When an In atom (bonded to 5 O; to 6 O without the defect; 2.68 Å from the defect) at an O vacancy (charge +2; the missing O was bonded to 4 In; nearest metals In at 2.1 Å, In at 2.2 Å, In at 2.4 Å, In at 2.7 Å and In at 3.2 Å) in amorphous In-Ga-O with In:Ga = 2:1 is calculated with LAK on r2SCAN geometries (remark: such values missed their lab check, which had only other elements; a learned potential made the glass; the sign means little, as η is near 1), the ¹¹⁵In C_Q is -213 MHz.
We ran LAK on r2SCAN geometries on an In atom (bonded to 7 O; to 6 O without the defect; 3.93 Å from the defect) at an O vacancy (charge +2; the missing O was bonded to 3 In; nearest metals In at 2.3 Å, In at 2.3 Å, In at 2.6 Å, In at 3.0 Å and In at 3.5 Å) in amorphous In2O3 (remark: such values missed their lab check, which had only other elements; a learned potential made the glass; includes a lasting rearrangement of the glass) and found that its ¹¹⁵In C_Q is 161 MHz.
When an In atom (with a share of the trapped electrons; neighbours O at 2.05, 2.12 and 2.35 Å; nearest metal In at 2.77 Å; 2.67 Å from the defect) at interstitial H (charge -1; as a hydroxyl; nearest metals Zn at 2.4 Å, Zn at 2.5 Å, In at 2.7 Å, In at 2.8 Å and In at 3.0 Å) in amorphous In-Zn-O with In:Zn = 2:1 is calculated with HSE06 on r2SCAN geometries (remark: such values missed their lab check, which had only other elements; a learned potential made the glass; metals trap two of the electrons, and in HSE06 such forms are almost never as stable as charge +1; includes a lasting rearrangement of the glass), the ¹¹⁵In C_Q is -462 MHz and the quadrupolar asymmetry parameter η_Q is 0.74.
We ran LAK on r2SCAN geometries on an In atom (bonded to 6 O; 3.12 Å from the defect) at interstitial H (charge +1; as a hydroxyl; nearest metals Ga at 2.4 Å, In at 2.6 Å, In at 2.7 Å, In at 2.8 Å and In at 3.1 Å) in amorphous In-Ga-O with In:Ga = 3:1 (remark: such values missed their lab check, which had only other elements; a learned potential made the glass) and found that its ¹¹⁵In C_Q is -211 MHz.
When an In atom (bonded to 6 O at 2.15 to 2.35 Å) in amorphous In-Zn-O with In:Zn = 5:1 (non-defective cell, melt-quench realization 3) is calculated with HSE06 on r2SCAN geometries (remark: such values missed their lab check, which had only other elements; a learned potential made the glass), the ¹¹⁵In C_Q is 110 MHz.
We ran r²SCAN on an In atom (bonded to 5 O at 2.11 to 2.18 Å) in amorphous 10:1:1 indium-gallium-zinc oxide (non-defective cell, melt-quench realization 7) (remark: such values missed their lab check, which had only other elements; a learned potential made the glass) and found that its ¹¹⁵In C_Q is 207 MHz and its quadrupolar asymmetry parameter η_Q is 0.77.
When an In atom (bonded to 6 O at 2.07 to 2.62 Å) in amorphous 3:2:1 indium-gallium-zinc oxide (non-defective cell, melt-quench realization 3) is calculated with r²SCAN (remark: such values missed their lab check, which had only other elements; a learned potential made the glass), the ¹¹⁵In C_Q is 208 MHz and the quadrupolar asymmetry parameter η_Q is 0.55.
When an In atom (bonded to 5 O; 3.92 Å from the defect) at an O vacancy holding two H (charge +2; as one H on metal and a hydroxyl; the missing O was bonded to 1 In and 2 Ga; nearest metals Ga at 1.9 Å, Ga at 2.2 Å, In at 2.8 Å, In at 3.4 Å and In at 3.5 Å) in amorphous 3:1:1 indium-gallium-zinc oxide is calculated with r²SCAN (remark: such values missed their lab check, which had only other elements; a learned potential made the glass; the sign means little, as η is near 1), the ¹¹⁵In C_Q is 233 MHz and the quadrupolar asymmetry parameter η_Q is 0.94.
When an In atom (bonded to 6 O at 2.08 to 2.25 Å) in amorphous In-Zn-O with In:Zn = 1:2 (non-defective cell, melt-quench realization 5) is calculated with r²SCAN (remark: such values missed their lab check, which had only other elements; a learned potential made the glass), the ¹¹⁵In C_Q is -155 MHz and the quadrupolar asymmetry parameter η_Q is 0.56.